First-principles data

We ran r²SCAN on InCu$_2$Mg(11$\bar{2}$0) surface [#194] (10.9 Å film) and found that its calculated band gap is 0.00 eV.

We ran LDA on pyrite-type SiN$_2$(110) surface (4.7 Å film) and found that its calculated band gap is 0.20 eV.